Simulation summary

Formula  System  Method  Remark  Result
orthorhombic (Pca2_1) HfO2(001) ferroelectric capacitor with Ti-terminated TiN(111) electrodes at zero bias  8 cation planes thick, rock-salt TiN strained to fit the film, abrupt single-domain model, polarization counted from cubic fluorite, with 1/2 O removed and 1/2 N added for each outermost cation at its top interface, polarized toward the top interface, at the interface that the polarization points toward  r²SCAN+rVV10  not checked against measurements; the film reconstructed here  areal density of contacts from the film's N to the electrode's Ti 11.5 per nm²; shortest length of contacts from the film's N to the electrode's Ti 2.07 Å; mean length of contacts from the film's N to the electrode's Ti 2.16 Å; areal density of contacts from the film's O to the electrode's Ti 11.5 per nm²; shortest length of contacts from the film's O to the electrode's Ti 2.09 Å; mean length of contacts from the film's O to the electrode's Ti 2.14 Å
short-circuited metal-insulator-metal stack (metal: Mo(110), insulator: wurtzite Al0.67Sc0.33N(0001))  8 cation planes thick, ordered alloy with zigzag chains of the rarer cation, bcc Mo strained to fit the film, single domain, with Ti in place of the metal of the electrode's first plane at its top interface, polarized away from the top interface, at the interface that the polarization points away from  r²SCAN+rVV10  not checked against measurements  areal density of contacts from the film's N to the electrode's Ti 22.9 per nm²; shortest length of contacts from the film's N to the electrode's Ti 2.00 Å; mean length of contacts from the film's N to the electrode's Ti 2.29 Å; areal density of contacts from the film's Al to the electrode's Ti 19.3 per nm²; shortest length of contacts from the film's Al to the electrode's Ti 2.67 Å; mean length of contacts from the film's Al to the electrode's Ti 2.97 Å